Simulation summary

compound & space group & case & method & surface energy σ [J m-2] \\
\hline
Co3AlSi5 & C2/c, monoclinic & (100) surface, non-spin-polarized & DFT-r2SCAN & 1.9 \\